Crystal	Space group	System	Method	Remark	Result
ZrAgZnSn	Pmmm	neutral vacancy on the zirconium sublattice, 32-atom cell	vdW-DF2	-	DOS near EF (about ±0.4 eV) 0.452 states/eV per atom
Hf3TaN4	Pmm2	neutral carbon at an interstitial site, 32-atom cell, from the pure elements	AM05	doubtful: it includes the strain energy of another functional's geometry	defect formation energy 3.96 eV